Simulation summary

dissociation of Al(CH$_3$CH(CH$_2$)CH$_3$)I* into Al(CH$_3$CH(CH$_2$)CH$_3$)* and I* on Al/Sc-terminated Al$_3$Sc(111)
functional: harmonic transition-state theory on rev-vdW-DF2
remark: this method missed its lab check on barriers
log10 of the forward rate constant in s⁻¹ at 200 °C: 11.8
log10 of the forward rate constant in s⁻¹ at 300 °C: 11.9
log10 of the forward rate constant in s⁻¹ at 400 °C: 12.0
log10 of the backward rate constant in site⁻¹ s⁻¹ at 300 °C and unit coverages: 11.0

(2×2)-O_fcc/Ir(111) at θ_O = 0.25, O atom (bonded to H and C; donating an H bond to O) of intact adsorbed acetic acid, adsorbed at an areal density of 0.98/nm²
functional: PBEsol ΔSCF on r²SCAN+rVV10 geometries
remark: not checked against measurements; at best metastable, as a reacted form is lower
ΔBE(O 1s) vs. O bonded to H and C in AcOH(g), bare-surface work function added: -1.27 eV

amorphous oxide of In and Ga in the atomic ratio 1:2, Ga atom (bonded to 5 O at 1.85 to 2.00 Å), defect-free, melt-quenched sample 1
functional: LAK on r²SCAN geometries
remark: such values missed their lab check; a learned potential made the glass
⁷¹Ga NMR quadrupolar coupling parameter C_Q: -17.1 MHz

amorphous oxide of In and Zn in the atomic ratio 1:1, O atom (neighbours Zn at 1.88 Å (which has 4 O), Zn at 2.02 Å (4 O), In at 2.06 Å (5 O), Zn at 2.25 Å (5 O)), melt-quench model no. 4, without defects, 1 eV smearing, energy calibration from the experimental ZnO peak position
functional: r²SCAN with a full core hole
remark: not checked against measurements; a learned potential made the glass
O K-edge absorption cross section at the 1st of 4 peaks: 0.92 Mb
oxygen K-edge photoabsorption cross section at peak 2 of 4: 0.85 Mb
O K-edge absorption cross section at the 3rd of 4 peaks: 0.87 Mb
oxygen K-edge X-ray absorption cross section at peak 4 of 4: 0.43 Mb

InGaZnO$_4$ with an amorphous structure, In atom (neighbours O at 2.01, 2.11, 2.20, 2.22 and 2.30 Å; nearest metal Ga at 3.13 Å; 4.67 Å from the defect) at an O vacancy (charge +1; the missing O was bonded to 1 In, 1 Ga and 1 Zn; nearest metals Ga at 1.9 Å, Zn at 2.3 Å, In at 2.5 Å, Zn at 3.2 Å and In at 3.4 Å)
functional: HSE06 on r²SCAN geometries
remark: a learned potential made the glass; it may ionize in a larger cell; this form is never the stable one in HSE06
s-channel spin population in the atom's projector augmented-wave sphere: 0.006 electrons
atomic p spin population (PAW sphere): 0.003 electrons
d-orbital spin population in the atom's PAW sphere: 0.001 electrons

Si(111) with a monolayer of H (one on each outermost Si atom), etch step (*Si)GeBr3 + HCl(g) → *SiH + GeBr3Cl(g) (HCl breaking the last Ge-Si back bond), lateral cell size: 1.15 nm²
functional: HSE06-D3(BJ)//r²SCAN+rVV10
remark: not checked against measurements
ΔE$_{ads}$ prior to reaction (< 0 when bound): -0.27 eV
E(separated products) − E(separated reactants): 0.53 eV
ΔE$_{rxn}$ from isolated reactants to adsorbed products (before desorption): 0.18 eV
desorption energy E$_{des}$ of the volatile product: 0.35 eV

reaction Co(iPr-amd)* → Co* + iPr-amd* on Al/Co-terminated CoAl(110), iPr-amd: N,N'-diisopropylacetamidinate
functional: rev-vdW-DF2
transition-state Co–N bond length for the bond being broken: 2.45 Å
magnitude of the imaginary vibrational wavenumber at the saddle point, slab kept rigid: 48 1/cm
net charge on the adsorbate at the saddle point (Bader partitioning): -0.93 e
E$_{ZPE}$(TS) − E$_{ZPE}$(IS): 0.01 eV

gas-phase dissociative ionization e⁻ + 1,4-C6H4(NH2)2 → C6H7N2 (SMILES [NH]c1ccc(N)cc1) + H⁺ + 2 e⁻, parent molecule: 1,4-diaminobenzene
functional: PBE0-D3(BJ)//ωB97X-D3(BJ)
thermodynamic energy threshold E$_{thr}$ at 0 K: 17.16 eV